First-principles data

Calculations on monoclinic In7Pt4Rh2Sn [Pm] with MS-B86bl yield a density of states within about 0.4 eV of the Fermi energy of 0.485 states/eV per atom.

Calculations on U2Ni3Al [P63/mmc] (+2.4% uniaxial strain along [11-20], other dimensions held) with DFT (LDA) yield a density of states within about 0.4 eV of the Fermi energy of 1.934 states/eV per atom, a DOS spin polarization near EF of 14.81 % and a highest spin magnetic moment among all atomic sites of 0.706 Bohr magnetons.

With MS0, we obtain for orthorhombic C2FeMn5 [Pmn2_1] (pressure: 4 GPa) a density of states within about 0.4 eV of the Fermi energy of 1.038 states/eV per atom.

Calculations on Mn2Ga2S5 [P-3m1] (spins ferromagnetic) with r2SCAN-L yield a density of states within about 0.4 eV of the Fermi energy of 0.125 states/eV per atom, a DOS spin polarization near EF of 30.18 % and a highest spin magnetic moment among all atomic sites of 4.399 Bohr magnetons.

Calculations on monoclinic Ag2Co8Ni [C2/m] with DFT (r2SCAN) yield a density of states within about 0.4 eV of the Fermi energy of 0.737 states/eV per atom, a DOS spin polarization near EF of -66.27 % and a highest spin magnetic moment among all atomic sites of 2.054 Bohr magnetons.

Calculations on orthorhombic Mo2S8SnTa [Amm2] with r2SCAN+D3(BJ) yield a density of states within about 0.4 eV of the Fermi energy of 0.367 states/eV per atom.

Calculations on orthorhombic AlPd2 [Pnma] with SG4 yield a density of states within about 0.4 eV of the Fermi energy of 0.375 states/eV per atom.

With DFT (r2SCAN), we obtain for orthorhombic Al6CoFeMn4 [Amm2] (remark: doubtful) a density of states within about 0.4 eV of the Fermi energy of 0.631 states/eV per atom, a DOS spin polarization near EF of -27.74 % and a highest spin magnetic moment among all atomic sites of 2.816 Bohr magnetons.

With DFT-PBEsol, we obtain for rhombohedral Ge3Ir2Pt5Si5 [R3m] (fixed Co2Pt5Ge3Si5 cell) a density of states within about 0.4 eV of the Fermi energy of 0.478 states/eV per atom.

Calculations on monoclinic Fe2PdPtTe8 [C2/m] (biaxially strained by -1% in the (001) plane) with DFT (r2SCAN) (remark: doubtful: the run may have ended in a false, metastable or unconverged electronic or spin state) yield a density of states within about 0.4 eV of the Fermi energy of 0.529 states/eV per atom, a DOS spin polarization near EF of -27.13 % and a highest spin magnetic moment among all atomic sites of 1.749 Bohr magnetons.

With OFR2, we obtain for rhombohedral S5SeTeZn7 [R3m] a density of states within about 0.4 eV of the Fermi energy of 0.136 states/eV per atom.

With rev-vdW-DF2, we obtain for trigonal GeS6Sn3Te2 [P3m1] a density of states within about 0.4 eV of the Fermi energy of 0.353 states/eV per atom.